Computed values

According to r2SCAN meta-GGA, an O atom (neighbours Zn at 1.91 Å (which has 4 O), Zn at 1.96 Å (4 O), In at 2.05 Å (3 O); 3.22 Å from the defect) at an O vacancy (charge +1; the missing O was bonded to 1 In and 2 Zn; nearest metals Zn at 1.8 Å, In at 1.9 Å, Zn at 1.9 Å, Zn at 2.9 Å and In at 3.0 Å) in amorphous InGaZnO_x (In/Ga/Zn molar ratio 1/1/4) (remark: a learned potential made the glass; this form is never the stable one in HSE06) has an integrated s spin density within the atom's PAW sphere of 0.003 electrons and a p-electron spin moment of the atom within its PAW sphere of 0.088 electrons.
According to rev-vdW-DF2, surface-bound CH3CH2CH3 on PtSi (011) in the b < a < c axis setting, Si-terminated has a maximum C–C bond distance in the adsorbate of 1.53 Å.